First-principles data

- Sr3SnSe [Pm-3m]: DFT-PBEsol compression modulus 31 GPa
- ScIn$_{2}$Ga$_{2}$N$_{5}$ [Imm2]: DFT-r2SCAN compression modulus 159 GPa